Calculated properties

We ran r2SCAN on Rb5ClI4 (Immm) and found that its electron band mass is 0.36 m_e. We ran PBEsol on PbZn3Se2Te2 (Amm2) and found that its electron band mass is 0.30 m_e.